With DFT (r2SCAN), we obtain for PdBi3 (Im-3, no. 204) a magnetization M of 0.0 Bohr magnetons per atom.
Calculations on neutral V_Te in kesterite Ag2ZnSnTe4 (Te-rich) with r²SCAN+rVV10 yield a formation energy of 1.7 eV.
Calculations on LaRu3B2 (P6/mmm, no. 191) with DFT (r2SCAN) yield a heat of formation of -0.4 eV atom⁻¹.
With DFT (r2SCAN), we obtain for NaNdO2 (R-3m) a rigidity modulus of 45 GPa and an elastic modulus of 113 GPa.